First-principles data

* pristine Ru(0001), surface Ru atom (bonded to H and 9 Ru; level with the adsorbate-free surface's top heavy atom; one of 2 alike) beside reacted SiH2 (split into SiH (on Ru) and H (on Ru)), at a coverage of 0.99/nm²: r²SCAN on r²SCAN+rVV10 geometries (remark: other products may be lower) Ru Bader charge (ground state) 0.02 e, Ru Bader charge (core-hole state, incl. hole charge) -0.26 e